Formula; Symmetry; Case; Theory; Remark; Result
polar orthorhombic (Pca2_1) ZrO2, Al on 3.12% of cation sites, Ga on 3.12% of cation sites, compensating O vacancies on 1.56% of O sites; -; zero stress, single Zr30AlGaO63 SQS, single domain, axis 1 ∥ long axis, axis 3 ∥ P (fluorite reference); DFT-LDA; not checked against measurements; "piezoelectric tensor component e31 -1.01 C m⁻²; piezoelectric tensor component e32 -1.88 C m⁻²; piezoelectric tensor component e15 -0.27 C m⁻²; piezoelectric tensor component e24 1.07 C m⁻²"
clean p(2×2)-reconstructed Ge(100) surface with asymmetric dimers; -; B2H6 adsorbed, cell footprint 1.28 nm², gas pressure set to 10 Pa; transition-state theory on rev-vdW-DF2//r2SCAN+rVV10; this method missed its lab check on desorption; log10 θeq of the intact molecule at 250 °C, neglecting reactions -7.9
α-quartz SiO2; P3221; P on Si's site next to a vacancy of O, in its lowest form at each charge; hybrid DFT (HSE06); "the supercell may bias an open shell's anisotropy; not checked against measurements"; "dE_f/dε for biaxial strain in the (001) plane, tension positive, q = 0 56 meV/%; strain sensitivity of the defect formation energy under [100] uniaxial tensile stress, signed minimum over orientations (q = 0) 14 meV/%; strain derivative of the defect formation energy for uniaxial stress along [100] (tensile strain positive), charge state 0, maximum over defect orientations 40 meV/%"
the gas-phase dissociative ionization e⁻ + CrO2H2 → CrO2H⁺ (rearranged) + H + 2 e⁻; -; -; ωB97M-V//ωB97X-D3(BJ); "not checked against measurements; unsure, as CCSD(T) disagrees; the double hybrid and the other functionals disagree"; thermodynamic energy threshold E_thr at 0 K 9.16 eV